## V2Pd (Fmmm, no. 69)
DFT (PBEsol) results
density of states within about 0.2 eV of the Fermi energy: 1.014 states/eV per atom
mean Fermi speed: 3.087 10⁵ m/s
Hill shear modulus: 61.55 GPa
polycrystalline Young's modulus (Hill): 168.4 GPa
intraband plasma frequency ω_p (isotropic average): 4.979 eV
ρ × λ (directional average): 7.685 10⁻¹⁶ Ω m²

## W2Nb2CN3 (Amm2, no. 38)
r2SCAN+rVV10 results
density of states within about 0.2 eV of the Fermi energy: 0.256 states/eV per atom

## NbNi4Ga (C2/m, no. 12), (010) in-plane biaxial strain of +2%, no out-of-plane cell relaxation
DFT (PBEsol) results
density of states within about 0.2 eV of the Fermi energy: 0.717 states/eV per atom
strain energy E_s: 12.34 meV per atom
average in-plane normal stress (+ tensile, − compressive): 7.687 GPa

## Co3Al2Ge2 (Immm, no. 71), cell parameters taken from Co3Ga2Ge2
HSE06 hybrid DFT results
density of states within about 0.2 eV of the Fermi energy: 0.274 states/eV per atom

## WMoSiGe3 (Cm, no. 8), uniaxially strained by +1% along [100]
DFT (PBEsol) results
density of states within about 0.2 eV of the Fermi energy: 0.221 states/eV per atom
strain energy E_s: 1.736 meV per atom
uniaxial stress (tension positive): 3.643 GPa

## NbRh3 (Pm-3m, no. 221)
GW (G₀W₀@PBE) results
density of states within about 0.2 eV of the Fermi energy: 0.476 states/eV per atom
mean Fermi speed: 5.547 10⁵ m/s

## CuNbAl2 (P4/mmm, no. 123)
DFT (PBEsol) results
density of states within about 0.2 eV of the Fermi energy: 0.275 states/eV per atom
mean Fermi speed: 5.840 10⁵ m/s
Hill shear modulus: 91.96 GPa
polycrystalline Young's modulus (Hill): 228.3 GPa
stiffness matrix element C11: 248.4 GPa
stiffness matrix element C12: 97.53 GPa

## LaCuAl2Ga (I4mm, no. 107), (001) in-plane biaxial strain of +3%, no out-of-plane cell relaxation
HSE06 hybrid DFT results
density of states within about 0.2 eV of the Fermi energy: 0.251 states/eV per atom
strain energy E_s: 20.34 meV per atom
average in-plane normal stress (+ tensile, − compressive): 5.113 GPa

## CdSn (Pm-3m, no. 221)
r2SCAN meta-GGA results
density of states within about 0.2 eV of the Fermi energy: 0.465 states/eV per atom
mean Fermi speed: 12.87 10⁵ m/s

## Ba3MgO (Pm-3m, no. 221), biaxial ε_∥ = +1%, (001) plane
HSE06 hybrid DFT results
density of states within about 0.2 eV of the Fermi energy: 0.774 states/eV per atom
strain energy E_s: 0.077 meV per atom
average in-plane normal stress (+ tensile, − compressive): 0.076 GPa

## Ta4Au (I4/m, no. 87)
r2SCAN+SOC results
density of states within about 0.2 eV of the Fermi energy: 0.849 states/eV per atom

## EuMn2P2 (P-3m1, no. 164), cell parameters taken from EuMn2As2
r2SCAN+SOC results
density of states within about 0.2 eV of the Fermi energy: 0.999 states/eV per atom
largest local magnetic moment (spin contribution): 6.413 μ_B
maximum absolute local orbital moment: 0.334 μ_B

## Ca4Ag (I4/m, no. 87)
DFT-LDA results
density of states within about 0.2 eV of the Fermi energy: 1.038 states/eV per atom
Hill shear modulus: 7.34 GPa
polycrystalline Young's modulus (Hill): 19.98 GPa
stiffness matrix element C11: 31.51 GPa
stiffness matrix element C12: 22.80 GPa
stiffness matrix element C13: 14.52 GPa

## LaNiSi2 (R-3m, no. 166), cell parameters taken from SrNiSi2
MS1 results
density of states within about 0.2 eV of the Fermi energy: 0.381 states/eV per atom
mean Fermi speed: 5.938 10⁵ m/s

## Zr6WPt (I4/mmm), -2.4% uniaxial strain along [110]
r2SCAN+SOC results
density of states within about 0.2 eV of the Fermi energy: 1.024 states/eV per atom
strain energy E_s: 5.480 meV per atom
uniaxial stress (tension positive): -3.533 GPa

## Ir4Ga3Zn (P4/mmm, no. 123)
r2SCAN meta-GGA results
density of states within about 0.2 eV of the Fermi energy: 0.169 states/eV per atom

## Ti4InAl (P-6m2, no. 187)
SOGGA11 results
density of states within about 0.2 eV of the Fermi energy: 1.276 states/eV per atom

## Y2SbO2 (I4/mmm, no. 139), cell parameters taken from Y2BiO2
r2SCAN meta-GGA results
density of states within about 0.2 eV of the Fermi energy: 0.131 states/eV per atom

## TiPt5 (Cmmm, no. 65), cell parameters taken from TiRu5
DFT-LDA results
density of states within about 0.2 eV of the Fermi energy: 0.752 states/eV per atom

## ScHfSnN (P-3m1, no. 164)
DFT (PBEsol) results
density of states within about 0.2 eV of the Fermi energy: 0.314 states/eV per atom
Hill shear modulus: 87.35 GPa
polycrystalline Young's modulus (Hill): 216.8 GPa
stiffness matrix element C11: 254.7 GPa
stiffness matrix element C12: 81.30 GPa
stiffness matrix element C13: 81.67 GPa

## TaCuSi2 (P4/nmm, no. 129), cell parameters taken from HfCuSi2
HSE06 hybrid DFT results
density of states within about 0.2 eV of the Fermi energy: 0.187 states/eV per atom

## L12 ZrPt3 (Pm-3m)
HSE06 hybrid DFT results
density of states within about 0.2 eV of the Fermi energy: 0.087 states/eV per atom

## SrCu2Al3 (P6/mmm, no. 191)
r2SCAN+rVV10 results
density of states within about 0.2 eV of the Fermi energy: 0.291 states/eV per atom

## CoPdSi2 (Pmc2_1, no. 26), cell parameters taken from IrPdSi2
optB86b-vdW results
density of states within about 0.2 eV of the Fermi energy: 0.320 states/eV per atom

## HfSeTe (C2/m, no. 12)
rev-vdW-DF2 results
density of states within about 0.2 eV of the Fermi energy: 0.122 states/eV per atom

## La2CuC (Immm)
DFT (PBEsol) results
density of states within about 0.2 eV of the Fermi energy: 0.868 states/eV per atom
mean Fermi speed: 3.077 10⁵ m/s
Hill shear modulus: 19.06 GPa
polycrystalline Young's modulus (Hill): 49.58 GPa
intraband plasma frequency ω_p (isotropic average): 3.478 eV
ρ × λ (directional average): 16.07 10⁻¹⁶ Ω m²

## Sc2O2Te (P-3m1, no. 164)
r2SCAN+rVV10 results
density of states within about 0.2 eV of the Fermi energy: 0.063 states/eV per atom

## TiRh5 (Cmmm), at 15 GPa
HSE06 hybrid DFT results
density of states within about 0.2 eV of the Fermi energy: 0.632 states/eV per atom

## Hf2GaC (R-3m)
DFT (PBEsol) results
density of states within about 0.2 eV of the Fermi energy: 0.273 states/eV per atom
mean Fermi speed: 6.103 10⁵ m/s
Hill shear modulus: 97.42 GPa
polycrystalline Young's modulus (Hill): 239.5 GPa
stiffness matrix element C11: 315.1 GPa
stiffness matrix element C12: 69.98 GPa

## Cu5Ge (R32, no. 155), biaxial ε_∥ = +2.4%, (0001) plane
r2SCAN-L results
density of states within about 0.2 eV of the Fermi energy: 0.314 states/eV per atom
strain energy E_s: 10.59 meV per atom
average in-plane normal stress (+ tensile, − compressive): 4.846 GPa

## MnCo (Pmma, no. 51), (001) in-plane biaxial strain of +1%, no out-of-plane cell relaxation
mBEEF results
density of states within about 0.2 eV of the Fermi energy: 0.799 states/eV per atom
mean Fermi speed: 3.251 10⁵ m/s
strain energy E_s: 3.920 meV per atom
average in-plane normal stress (+ tensile, − compressive): 6.837 GPa

## W3Mn (Fm-3m, no. 225)
r2SCAN+SOC results
density of states within about 0.2 eV of the Fermi energy: 0.671 states/eV per atom
largest local magnetic moment (spin contribution): 2.775 μ_B
maximum absolute local orbital moment: 0.078 μ_B